gaseous YO(OH), name: hydroxooxoyttrium by binary-encounter-Bethe (BEB) theory on Hartree-Fock orbitals with an ωB97M-V threshold (remark: not checked against measurements) -> k$_{iz}$ (Maxwellian, T$_e$ = 2 eV) 4.2e-16 m³/s, k$_{iz}$ (Maxwellian, T$_e$ = 3 eV) 2.8e-15 m³/s, k$_{iz}$ (Maxwellian, T$_e$ = 5 eV) 1.5e-14 m³/s